Simulation summary

1. an O vacancy near the interface of orthorhombic Hf0.5Zr0.5O2(100) on amorphous Al2O3, 0.1 Å into the amorphous Al2O3 from interface 2, at a site bonded to 2 Al + 1 Hf + 1 Zr: TASK (remark: one site in one model; the same calculation in HSE06 missed its lab check) ε(0/-1) above the valence band of orthorhombic-phase Hf0.5Zr0.5O2 4.68 eV